Computed values

Within LAK with a full core hole on r2SCAN geometries, an O atom (neighbours Zn at 1.96 Å (which has 4 O), In at 2.08 Å (4 O), In at 2.13 Å (5 O), In at 2.46 Å (5 O); 2.51 Å from the defect) at an O vacancy (charge +2; the missing O was bonded to 1 In, 1 Ga and 1 Zn; nearest metals Ga at 2.0 Å, Zn at 2.1 Å, In at 2.3 Å, Ga at 2.6 Å and Ga at 3.3 Å) in a-InGaZnO4 at a low density of 5.53 g/cm³ (broadened by 1 eV, energy scale aligned to the experimental peak of ZnO) (remark: not checked against measurements; a learned potential made the glass; includes a lasting rearrangement of the glass) is found to have a peak cross-section of the O K-edge absorption (1st of 3 peaks) of 0.91 Mb, a peak cross-section of the O K-edge absorption (2nd of 3 peaks) of 0.74 Mb and a peak cross-section of the O K-edge absorption (3rd of 3 peaks) of 0.40 Mb.